Simulation summary

- tetragonal HfBa2O4 (I4/mmm, No. 139): r2SCAN, quasi-harmonic to first order thermal expansion coefficient along the c axis at 300 K calculated with r2SCAN 12.1 ×10⁻⁶ K⁻¹
- ScInTe3 (R3m): r2SCAN+rVV10, quasi-harmonic to first order thermal expansion coefficient along the c axis at 300 K calculated with r2SCAN 12.2 ×10⁻⁶ K⁻¹
- X2-Sc2SiO5 (C2/c, No. 15): r2SCAN, quasi-harmonic to first order thermal expansion coefficient along the c axis at 300 K calculated with r2SCAN 3.5 ×10⁻⁶ K⁻¹ [measured: linear thermal expansion coefficient 6.65 10⁻⁶/K (ceramic, 298 to 1723 K)]
- perovskite HfCaO3: r2SCAN, quasi-harmonic to first order thermal expansion coefficient along the c axis at 300 K calculated with r2SCAN 12.2 ×10⁻⁶ K⁻¹ [measured: linear thermal expansion coefficient 7 10⁻⁶/K (283 to 1573 K)]
- zinc-blende AlP (F-43m): r2SCAN, quasi-harmonic to first order thermal expansion coefficient along the c axis at 300 K calculated with r2SCAN 3.5 ×10⁻⁶ K⁻¹ [measured: linear thermal expansion coefficient 4.5 10⁻⁶/K (300 K)]
- Hf2AlN MAX phase (P63/mmc): r2SCAN+rVV10, quasi-harmonic to first order thermal expansion coefficient along the c axis at 300 K calculated with r2SCAN 7.1 ×10⁻⁶ K⁻¹
- orthorhombic W2Ti3O12 (Pbcn, No. 60): r2SCAN, quasi-harmonic to first order thermal expansion coefficient along the c axis at 300 K calculated with r2SCAN -7.7 ×10⁻⁶ K⁻¹
- AgIn3As2S2 (P-4m2): r2SCAN+rVV10, quasi-harmonic to first order thermal expansion coefficient along the c axis at 300 K calculated with r2SCAN 3.1 ×10⁻⁶ K⁻¹